HSE06 predicts that tetragonal CaLaYZn (space group I4/mmm, No. 139) has a calculated band gap of 0.00 eV.
rVV10 predicts that rhombohedral Cu$_{2}$RuBr$_{6}$ (space group R-3, No. 148) has a calculated band gap of 0.00 eV.
HSE06 gives rhombohedral BaRh$_{2}$Cd (space group R-3m, No. 166) a calculated band gap of 0.00 eV.
LAK predicts that monoclinic GaB$_{3}$Sb$_{2}$As$_{2}$ (space group Cm, No. 8) (ε_[010] = -1%, uniaxial) (remark: doubtful: so small a gap may close between the k-points) has a calculated band gap of 0.03 eV.